Simulation summary

At the PBEsol+DMFT at 600 K with a fixed double counting level, tetragonal LuFe2Ge2 in #139 (double counting: fixed, kelvin: 600) shows a minimum of the magnetic-ion character at the VBM and at the CBM (DMFT, 0 if gapless or if the gap is set by a wide band) of 0.0 %.